DFT results

hexagonal TaWCo₆ (#187), at a (0001) biaxial strain of +0.75%
functional: PBE
DOS near EF (about ±0.4 eV): 0.890 states/eV per atom

monoclinic In₃Al₂P₄Sb (#8), (010) surface, film 6.2 angstroms in thickness
functional: HSE06@PBE
calculated band gap: 1.11 eV

2H-SiGe, (10-10) surface, H-passivated thin film, t = 10.2 Å
functional: PBEsol
nucleus-to-nucleus film thickness excluding hydrogen atoms: 7.836 Å
shortest distance between non-H atoms: 2.391 Å

rock-salt zirconium mononitride (#225), W_Zr center, 1 of 16 replaced
functional: PBE
remark: doubtful
DOS near EF (about ±0.4 eV): 0.322 states/eV per atom

monoclinic zinc metastannate (#12)
functional: PBE+D3
calculated band gap: 1.59 eV
experiment: ZnSnO3 (phase not stated): band gap 3.5 eV (1e+20 carriers per cm³)

rhombohedral Al₂TeSe (#160), two-dimensional structure, 2-layer-thick film
functional: r²SCAN+rVV10
remark: doubtful
electron affinity: 3.74 eV

brookite titania
functional: PBEsol
enthalpy of formation: -3.15 eV atom⁻¹
experiment: formation enthalpy -3.254 eV/atom (brookite, 298 K)

monoclinic TiVGeSi₃ (#5), (100) surface, film 8.3 angstroms in thickness
functional: PBE
workfunction: 4.29 eV

GeHfO4 (P21/m), (010) surface, 7.8 Å film
functional: PBE
calculated smallest direct gap: 4.067 eV

rutile-type ruthenium oxide, (100) surface, film 11.2 angstroms in thickness
functional: PBEsol
surface formation energy: 1.67 J/m^2

trigonal In₂Ga₃AlN₆ (#156), O_N center (site 6 of 6), 1 of 24 replaced
functional: PBEsol
remark: doubtful
ΔE_sub: -1.53 eV

trigonal PtSeTe (#156), (11-20) surface, film 3.9 angstroms in thickness
functional: LDA
electron affinity: 4.45 eV